optPBE-vdW predicts that Co₂IrAl₄ [R3̄m, no. 166] (on the lattice of Co2NiAl4) has a calculated E_g of 0.0 eV.
DFT-LDA gives C6Cl4O2 [P21/c] (at 3 GPa) a calculated E_g of 0.9 eV.
HSE predicts that Ge2AlTaO6 [R3] has a calculated E_g of 3.2 eV.
HISS gives CrAl [Fd3̄m, no. 227] a calculated E_g of 0.7 eV.
GW (G₀W₀@HSE06) predicts that Be₂Sn₂P₃Sb [C2, no. 5] (on the lattice of Be2Sn2P3As) has a calculated E_g of 1.0 eV.
r²SCAN gives V₂Pd₃ [I4/mmm, no. 139] (-3% uniaxial strain along [110]) a calculated E_g of 0.0 eV.
PBEsol+DMFT predicts that TaCo₆Cu [P4/mmm, no. 123] has a calculated E_g of 0.0 eV.
r2SCAN+rVV10 predicts that C2H6Zn [P21/c] has a calculated E_g of 4.6 eV.
r²SCAN gives Pb₄CdSe₅ [I4/mmm, no. 139] a calculated E_g of 0.6 eV.
HSE predicts that CsMnCl3 [Pm-3m] (+1.5% biaxial strain in the (001) plane) has a calculated E_g of 5.4 eV.
HSE06@PBE gives Zn₄TeSSe₂ [Cm, no. 8] (+1.2% uniaxial strain along [010]) a calculated E_g of 1.8 eV.
HSE predicts that Cs₂PbHgCl₆ [Fm3̄m, no. 225] (-2.4% uniaxial strain along [111]) has a calculated E_g of 2.2 eV.
DFT-LDA predicts that Mg₃Sn₂ZnO₆ [P4mm, no. 99] (at 6 GPa) has a calculated E_g of 1.4 eV.
rSCAN gives MgHg2SSe2 [P3m1] a calculated E_g of 0.0 eV.
DFT-LDA gives NiFe [P42/mmc] (started as Pmmm) a calculated E_g of 0.0 eV.
GGA-PBEsol predicts that Sc2Ni2Zn [Immm] (-0.75% biaxial strain in the (010) plane) has a calculated E_g of 0.0 eV.
r²SCAN gives tricobalt nitride [P6₃22, no. 182] (spins ferromagnetic) a calculated E_g of 0.0 eV.
HSE gives ordered ZnS₀.₅Se₀.₅ [P3m1, no. 156] a calculated E_g of 2.4 eV.
PBEsol+DMFT predicts that AgVO3 [C2/m] has a calculated E_g of 1.2 eV.
DFT-LDA predicts that PbHg₂SeTe₂ [I4/mmm, no. 139] has a calculated E_g of 0.0 eV.
DFT-LDA gives Cl [P21/c] a calculated E_g of 1.9 eV.
MS-PBEl gives Ni₁₂AlSb₃ [P4/mmm, no. 123] (on the lattice of Ni12AlAs3) a calculated E_g of 0.0 eV.
r²SCAN gives Pb₂TiO₄ [I4/mmm, no. 139] (on the lattice of Ca2TiO4) a calculated E_g of 1.2 eV.
DSH predicts that ZnSnCl₆ [R3̄, no. 148] (+1.5% biaxial strain in the (0001) plane) has a calculated E_g of 4.1 eV.